DFT results

- surface-hydroxylated m-HfO2(-111) (2.3 OH_t and 2.3 OH_br per nm²), C atom (bonded to N and 3 C) of intact adsorbed tBuNH2, coverage 0.76 × 10¹⁴ cm⁻²: HSE06 ΔSCF on r2SCAN+rVV10 geometries (remark: its lab check passed, but had no case like this) C 1s binding energy (referenced to the vacuum level of the adsorbate-free surface, calibrated to one measured line) 291.36 eV